CsAu(SO4)2 [#14] by DFT-r2SCAN → mean net atomic charge of Cs from Bader analysis 0.94 e, mean net atomic charge of Au from Bader analysis 1.34 e, mean net atomic charge of S from Bader analysis 4.00 e, mean net atomic charge of O from Bader analysis -1.29 e
Sr3Ga2ZrO8 (strontium gallium zirconium oxide) [#164] by DFT-r2SCAN → ΔE(VB1–VB2) 0.00 eV
intermetallic ScPdPt [#63] by DFT-r2SCAN → closest Sc–Pt contact distance 2.67 Å, first-neighbor distance r(Pd–Pd) 2.71 Å
intermetallic Sr5In4Bi5 [#104] by r2SCAN+rVV10 → In-site Vzz 11.9 ×10²¹ V/m², ηQ(In) 0.33, In NQCC (absolute value) 222 MHz, highest zero-field quadrupole resonance frequency of the In nuclei 36.6 MHz
La2AuIn7 [P4mm] by DFT-r2SCAN → interband ε2 at 3 eV 15, interband ε2 at 5 eV 4.7
CaRhSb2 (calcium rhodium antimonide) [#160] by r2SCAN+rVV10 → closest Rh–Sb contact distance 2.65 Å, closest Ca–Sb contact distance 3.12 Å
LiCdWF8 (lithium cadmium tungsten fluoride) [#82] by r2SCAN+U → average volume per atom 11.9 Å^3/atom
Fe4ZnC (iron zinc carbide) [#15] by DFT-r2SCAN → average volume per atom 11.0 Å^3/atom
CsCuCl6 [P-1] by r2SCAN+rVV10 → calculated smallest valence-to-conduction band separation at the same k-point 0.96 eV
CaPt6B4 (calcium platinum boride) [#164] by DFT-r2SCAN → total DOS at the Fermi energy calculated with SOC 0.32 per eV per atom, atomisation energy per atom including spin-orbit effects 5.67 eV/atom
intermetallic Zn5Al3 [#65] by DFT-r2SCAN → stiffness coefficient c44 13.1 GPa, stiffness coefficient c55 10.0 GPa, stiffness coefficient c66 10.9 GPa
Sc4RhSb (scandium rhodium antimonide) [#11] by DFT-r2SCAN → net magnetization 0.17 T, P(EF) 20 %
BaCa4Rh [C2/c] by DFT-r2SCAN → Rh-site Vzz -3.80 ×10²¹ V/m², ηQ(Rh) 0.73
Rb2CuAuF6 (rubidium copper gold fluoride) [#139] by DFT-r2SCAN → electron effective mass 1.60 m_0
Ag3Mn3VSe8 (silver manganese vanadium selenide) [#166] by DFT-r2SCAN → relative change in magnetic moment per unit volumetric strain, (dM/M)/(dV/V) 0.37, K 62.0 GPa
intermetallic Ba2ZnSn7 [#115] by DFT-r2SCAN → number of 5p electrons per tin atom in filled states 2.9, EF-referenced center of mass of the occupied Sn 5p partial DOS -3.05 eV
LaNiPoO6 [#5] by r2SCAN+U shifted to the HSE06 gap → RI at 589 nm (31° from the c axis) 2.12, n (λ = 589 nm, E at 33° to a) 2.29, n (E ∥ b, λ = 589 nm) 2.38
C15H12N2O6 [P-1] by r2SCAN+rVV10 → electron effective mass 16.00 m_0
intermetallic CaYGa [#62] by DFT-r2SCAN → closest Y–Ga contact distance 2.97 Å, closest Ca–Ga contact distance 3.15 Å
Y2Ni4ZnSi3 (yttrium nickel zinc silicide) [#115] by DFT-r2SCAN → reflectance at 450 nm 39 %, reflectance at 550 nm 54 %, reflectance at 633 nm 53 %, reflectance at 650 nm 53 %
Cs2Tl2Sb (cesium thallium antimonide) [#15] by r2SCAN+rVV10 → average volume per atom 42.0 Å^3/atom
HfNb3O6 (hafnium niobium oxide) [#148] by r2SCAN shifted to the HSE06 gap → ordinary refractive index at 589 nm 2.97, RI at 589 nm (along c) 3.03
ThPu2Se3 (thorium plutonium selenide) [#12] by r2SCAN+rVV10 → average volume per atom 25.3 Å^3/atom
Pt5GaSn [P4/mmm] by DFT-r2SCAN → number of 5s electrons per tin atom in filled states 1.4, EF-referenced center of mass of the occupied Sn 5s partial DOS -8.18 eV, number of 5p electrons per tin atom in filled states 2.5, EF-referenced center of mass of the occupied Sn 5p partial DOS -5.03 eV
intermetallic Y3Sc2Rh3 [#63] by DFT-r2SCAN → interband ε2 at 0.5 eV 59, interband ε2 at 0.75 eV 48, interband ε2 at 1 eV 38, interband ε2 at 1.25 eV 32, interband ε2 at 1.5 eV 26, interband ε2 at 2 eV 15
TlSnPS4 [#33] by r2SCAN+rVV10 → ΔE(VB1–VB2) 0.01 eV
K3MnRe2O9 [P-3m1] by r2SCAN+U → net magnetization 0.27 Bohr magnetons per atom
intermetallic Ba2Pd6AuBi [#148] by DFT-r2SCAN → stiffness coefficient c15 4.0 GPa
Ba2SrPd4Sb3 (barium strontium palladium antimonide) [#115] by r2SCAN+rVV10 → mean net atomic charge of Ba from Bader analysis 1.27 e, mean net atomic charge of Sr from Bader analysis 1.28 e, mean net atomic charge of Pd from Bader analysis -0.70 e, mean net atomic charge of Sb from Bader analysis -0.33 e
ZrTi2PtN (zirconium titanium platinum nitride) [#123] by DFT-r2SCAN → net spin moment μS from a spin-orbit calculation 0.39 μB per formula unit
Mg3PdZn2 [P4/mmm] by DFT-r2SCAN → interband ε2 at 0.5 eV 60, interband ε2 at 0.75 eV 67, interband ε2 at 1 eV 63, interband ε2 at 1.25 eV 44, interband ε2 at 1.5 eV 39, interband ε2 at 2 eV 11
C30H24Cl6N4O8Zn2 [#2] by r2SCAN+rVV10 → me* along a 8.4 m_0